According to HSE06, hexagonal Fe1 Pt3(0001) (space group P63/mmc) (8.9 Å slab) (remark: doubtful: it includes the strain energy of another functional's geometry) has a surface energy σ of 1.8 J/m².

According to SevenNet-l3i5 (machine-learned potential), hexagonal Nb1 Ni6 V1 (space group P-6m2) has a bulk modulus K of 221 GPa.

According to HSE06, rhombohedral Ag1 F2 Rb1(10-10) (space group R-3m) (4.7 Å slab) has an E_vac − E_CBM of 2.1 eV.

According to HSE06, Sb_{In}× (next to 1 Sb and 5 Se) in tetragonal In3 Sb1 Se2 (space group I4/mmm) (30-atom supercell, elemental reference states) (remark: doubtful: it includes the strain energy of another functional's geometry) has a formation enthalpy of 1.1 eV.

At the LDA level, V8N (space group P42/mnm) shows a mean density of states in a window of roughly ±0.4 eV centred on EF of 1.069 states/eV per atom.

At the HSE06 level, rhombohedral Rb1 Sc1 Te2(11-20) (space group R-3m) (6.4 Å slab) shows a nearest-neighbor distance averaged over all atoms of 3.029 angstrom, a slab thickness between the outermost nuclei of 5.414 angstrom and a minimum interatomic distance of 2.754 angstrom.

According to r2SCAN+D3(BJ), hexagonal N4 Nb1 Ta2 Zr1 (space group P-6m2) has a mean density of states in a window of roughly ±0.2 eV centred on EF of 0.219 states/eV per atom.

At the HSE06 level, orthorhombic C1 Si3(001) (space group Cmcm) (6.6 Å slab) shows a calculated bandgap of 0.0 eV.

At the B3PW91 level, Ge_{Sb} (3-fold site) in stibnite Sb2S3 (space group Pnma) (1 in every 16 substituted) shows a calculated HOMO-LUMO gap of 1.226 eV, a net spin magnetic moment per cell of 1 μB and a maximum local spin moment of 0.259 μB.

At the DD-r2SCANH level, S_{P}× in orthorhombic P1 Rb1 S3 (space group Immm) (supercell of 40 atoms) (remark: doubtful) shows a calculated largest eigenvalue gap in the neighborhood of the Fermi level of 2.503 eV.

At the r2SCAN level, orthorhombic In3 Ir2 Ti1 Zr2(010) (space group Amm2) (19.3 Å slab) shows a mean density of states in a window of roughly ±0.2 eV centred on EF of 0.517 states/eV per atom.

According to r2SCAN, Y substituting for La in MgLa2Zn (space group P4/mmm) (1 in 16) has a cell length a of 3.819 angstrom, a lattice parameter c of 7.837 angstrom, a mean dopant-site bond length (CN = 13) of 3.464 angstrom and a relative variation of the volume per atom of -0.948 %.

At the PBEsol level, HfV3 (space group Fm-3m) shows a volume per atom of 15 Å³ per atom.

At the r2SCAN level, In_{Mg} (next to 2 Ag, 9 Mg and 3 Rh) in monoclinic Ag1 Mg3 Rh1 (space group C2/c) (1 in every 18 substituted) shows a mean density of states in a window of roughly ±0.4 eV centred on EF of 0.366 states/eV per atom.

According to r2SCAN, the (11-20) surface of KRhF6 (space group R-3) (3.7 Å film) has an E_vac − E_CBM of 7.7 eV.

According to MACE-MPA-0 (machine-learned potential), tetragonal In2 Lu5 O1 Sc1 (space group I4mm) has a volume per atom of 23 Å³ per atom.